An F atom (bonded to Si, and to Hf of the surface; one of 3 alike) of intact adsorbed SiF4 on F-terminated amorphous HfO2 (6.7 F nm⁻²) (adsorbed at a surface density of 0.84 × 10¹⁴ per cm²) was studied in r2SCAN ΔSCF on r2SCAN+rVV10 geometries (remark: its lab check passed, but had no case like this; one small patch, and a learned potential made the glass; the surface is metastable, as it has a lower form; a bond of the surface opens), where its EB(F 1s) (adsorbate-free surface E_vac = 0, calibrated to one experimental line) equals 691.86 eV.
Within PBEsol ΔSCF on r2SCAN+rVV10 geometries, an F atom (bonded to Si, and to Si of the surface; one of 2 alike) of intact adsorbed SiF4 on beta-Si3N4 (0001) (clean surface) (adsorbed at a surface density of 0.67 × 10¹⁴ per cm²) (remark: its lab check passed, but had no case like this; the surface is metastable, as it has a lower form; partly dissociated, with a bond stretched by over 18%; at best metastable, as a reacted form is lower) is found to have an EB(F 1s) (adsorbate-free surface E_vac = 0, calibrated to one experimental line) of 693.44 eV.
Within HSE06 ΔSCF on r2SCAN+rVV10 geometries, an F atom (in a molecule with no bond to the surface; bonded to I; F-I 1.89 Å; one of 4 alike) of intact adsorbed IF5 on OH-terminated α-cristobalite SiO2(101) bearing 4.9 single Si–OH groups per square nanometer (adsorbed at a surface density of 0.61 × 10¹⁴ per cm²) (remark: its lab check passed, but had no case like this) is found to have an EB(F 1s) (adsorbate-free surface E_vac = 0, calibrated to one experimental line) of 691.62 eV.
A surface F atom (bonded to 2 Zn, and to In of the adsorbate; 0.1 Å below the adsorbate-free surface's top heavy atom) beside reacted InMe3 (split into C2H6In (on F and O) and CH3 (on Zn)) on fluorinated hexagonal (wurtzite) ZnO(10-10) with a surface F density of 11.9 nm⁻² (adsorbed at a surface density of 0.75 × 10¹⁴ per cm²) was studied in HSE06 ΔSCF on r2SCAN+rVV10 geometries (remark: its lab check passed, but had no case like this; the surface is metastable, as it has a lower form; other products may be lower), where its EB(F 1s) (adsorbate-free surface E_vac = 0, calibrated to one experimental line) equals 691.16 eV.